| formula | symmetry | case | functional | remark | result |
|---|---|---|---|---|---|
| BiPd$_{9}$Ca$_{2}$ | P4/mmm | Pt incorporated on the Pd sublattice (site 1 of 4), 1 of 18 replaced | HSE06 hybrid DFT | - | density of electronic states g(E) within roughly 0.4 eV on either side of the Fermi level 0.362 states/eV per atom |
| ordered W$_{0.25}$Mo$_{0.75}$ | P2/m | Ta incorporated on the W sublattice, 1 of 8 replaced | DFT (PBEsol) | - | density of electronic states g(E) within roughly 0.4 eV on either side of the Fermi level 0.600 states/eV per atom |
| Y3AlN | Pm-3m | Si substituting for Al, 1 in 8 | r2SCAN+SOC | - | density of electronic states g(E) within roughly 0.4 eV on either side of the Fermi level 0.408 states/eV per atom |
| PtRh$_{2}$ | P-3m1 | - | r2SCAN+SOC | - | density of electronic states g(E) within roughly 0.4 eV on either side of the Fermi level 1.467 states/eV per atom |
| CoHf$_{6}$P$_{2}$ | P31m | Nb incorporated on the Hf sublattice (14-fold site), 1 of 18 replaced | HSE06 hybrid DFT | - | density of electronic states g(E) within roughly 0.4 eV on either side of the Fermi level 0.444 states/eV per atom |
| NbRh | Pmma | - | HSE06 hybrid DFT | - | density of electronic states g(E) within roughly 0.4 eV on either side of the Fermi level 0.708 states/eV per atom |
| MnSr$_{2}$O$_{3}$F | P4/nmm | - | r2SCAN meta-GGA | not the ground state | density of electronic states g(E) within roughly 0.4 eV on either side of the Fermi level 0.136 states/eV per atom; degree of spin polarisation around E$_{F}$ 100 %; maximum spin magnetic moment on a single atom 3.373 μ_B |
| Pd$_{3}$IrAs$_{8}$ | R-3 | Si incorporated on the As sublattice (next to 1 As and 3 Pd), 1 of 16 replaced | DFT (PBEsol) | - | density of electronic states g(E) within roughly 0.4 eV on either side of the Fermi level 0.346 states/eV per atom |